First-principles data

Formula, Symmetry, Functional, Result
tetragonal La2Ni3AlSn4, P-4m2, r2SCAN meta-GGA, formation energy -0.6 eV atom⁻¹
orthorhombic ScZrCu6, Pmm2, r2SCAN meta-GGA, ρλ figure of merit along the worst transport axis 18.8 ×10⁻¹⁶ Ω m²
trigonal CaRuIrP2, P3221, r2SCAN meta-GGA, ρλ figure of merit along the worst transport axis 65.0 ×10⁻¹⁶ Ω m²
tetragonal Mg5ZrPd4, P4/mmm, r2SCAN meta-GGA, zirconium 4d occupation number per atom 3.4; centroid of the occupied Zr 4d PDOS (EF = 0) -1.21 eV; palladium 4d occupation number per atom 9.7; centroid of the occupied Pd 4d PDOS (EF = 0) -3.24 eV
cubic YPt4Zn, F-43m, r2SCAN meta-GGA, Fermi-level DOS projected onto Y 4d orbitals (per eV per Y atom) 0.15; Fermi-level DOS projected onto Pt 5d orbitals (per eV per Pt atom) 0.31; Fermi-level DOS projected onto Zn 3d orbitals (per eV per Zn atom) 0.002
tetragonal Ce2Ni3ZnSi4, P-4m2, r2SCAN meta-GGA, DOS at the Fermi level 0.68 per eV per atom
rhombohedral La3Rh7Pt2, R-3m, r2SCAN meta-GGA, ⟨q_Bader⟩(La) 1.51 e; ⟨q_Bader⟩(Rh) -0.48 e; ⟨q_Bader⟩(Pt) -0.58 e
orthorhombic Sc2MgIn3, Cmmm, r2SCAN meta-GGA, Re εr at 633 nm wavelength 2.4; imaginary part of the dielectric constant at a wavelength of 633 nm 24